TiSc₂O₅(13̄0) surface (space group P1, #1)
functional: band alignment (HSE06, as a correction to r2SCAN)
remark: a learned potential puts a cut that couldn't be used 0.10 J/m² lower
HSE06 CBO vs. GaAs: 1.81 eV
HSE06 hole injection barrier from GaAs: 1.88 eV
HSE06 limiting barrier height from GaAs at the most stable surface: 1.81 eV

MoGeSi (space group Pnma), (102) surface, slab: large
functional: r2SCAN
energy of carbon adsorption with the regularized-restored SCAN (r²SCAN) functional: 1.95 eV
energy of oxygen adsorption with the regularized-restored SCAN (r²SCAN) functional: -1.10 eV
E_ads(C) − E_ads(O) (r2SCAN): 3.05 eV